First-principles data

Q: What does PET-OMat-S (machine-learned potential) give for SrYCuSe3 (P21/m)?
A: The GH is 25.29 GPa, the VRH Young's modulus is 64.29 GPa, the Poisson's ratio (Hill) is 0.271, the longitudinal sound velocity vl (polycrystalline) is 3.960 km/s, the vt (polycrystal) is 2.219 km/s and the θD from elastic constants is 249.1 K.

Task: estimate the DFT-PBEsol result for K2Na2SeTe (P4mm).
Answer: GH 11.07 GPa, VRH Young's modulus 28.06 GPa, elastic stiffness constant C11 37.47 GPa, elastic stiffness constant C12 6.50 GPa, elastic stiffness constant C13 14.83 GPa and elastic stiffness constant C33 33.93 GPa